compound; space group; theory; median of the energy distribution of optical transitions [eV]
Cd7 Se1 Te7 Zn1; Pmm2, no. 25; M08-SO; 6.369